Computed values

Within vdW-DF3-opt2, trigonal CdGa2SiO6 [P-3m1] is found to have a computed max. energy gap near EF of 0.491 eV and a computed energy gap between occupied and unoccupied states of 0.491 eV.
Within hybrid DFT (HSE06), a Vac_N⁰ center (next to 3 Al and 1 Sc) in monoclinic Sc2GaAl5N8 [Cm] (32-atom supercell) is found to have a computed max. energy gap near EF of 1.246 eV, a computed energy gap between occupied and unoccupied states of 0.000 eV, a net spin magnetic moment per cell of 1 μB and a highest spin magnetic moment among all atomic sites of 0.195 μB.
An Al_Sb⁰ center (site 6 of 7) in rhombohedral Ga5Al2Sb7 [R3m] (42-atom supercell) was studied in TASK, where its computed max. energy gap near EF equals 0.388 eV and its computed energy gap between occupied and unoccupied states equals 0.000 eV.
A Vac_S⁰ center (site 2 of 4) in triclinic Ag2AlAsS4 [P1] (32-atom supercell) was studied in LC-ωPBE, where its computed max. energy gap near EF equals 6.735 eV and its computed energy gap between occupied and unoccupied states equals 6.735 eV.
Within hybrid DFT (HSE06), In substituting for Zn (site 1 of 4) in BeZn7Te8 [Amm2] (1 in 14) is found to have a computed max. energy gap near EF of 1.562 eV and a computed energy gap between occupied and unoccupied states of 0.000 eV.
orthorhombic ordered Mg2.5Zn0.5N2 [Pmmn] was studied in hybrid DFT (HSE06), where its computed max. energy gap near EF equals 2.054 eV and its computed energy gap between occupied and unoccupied states equals 2.054 eV.
Within hybrid DFT (HSE06), a Te_Cl center in orthorhombic Ba3SiCl2 [Immm] (1 out of 10) is found to have a computed max. energy gap near EF of 0.249 eV and a computed energy gap between occupied and unoccupied states of 0.000 eV.
A Te_Hg⁰ center in tetragonal Cd2HgZnTe4 [P-42m] (32-atom supercell) was studied in hybrid DFT (HSE06) (remark: doubtful), where its computed max. energy gap near EF equals 1.269 eV and its computed energy gap between occupied and unoccupied states equals 1.269 eV.
A Vac_Al⁰ center (site 2 of 3) in rhombohedral Al3B2N5 [R3m] (40-atom supercell) was studied in WC (remark: doubtful: the moment doesn't fit the electron count, so bands are partly filled on this k-mesh), where its computed max. energy gap near EF equals 1.639 eV and its computed energy gap between occupied and unoccupied states equals 0.000 eV.
Within DD-RSH-CAM, a Se_S⁰ center (next to 4 Cd) in orthorhombic MgCd3S2Se2 [Amm2] (32-atom supercell) is found to have a computed max. energy gap near EF of 2.689 eV and a computed energy gap between occupied and unoccupied states of 2.689 eV.
Within hybrid DFT (HSE06), a Te_Pb⁰ center (site 1 of 4) in monoclinic Pb4CdSe2Te3 [Cm] (30-atom supercell) is found to have a computed max. energy gap near EF of 0.861 eV and a computed energy gap between occupied and unoccupied states of 0.861 eV.
Within hybrid DFT (HSE06), monoclinic ordered Sn0.75Ge0.25O2 [Cm] is found to have a computed max. energy gap near EF of 3.754 eV and a computed energy gap between occupied and unoccupied states of 3.754 eV.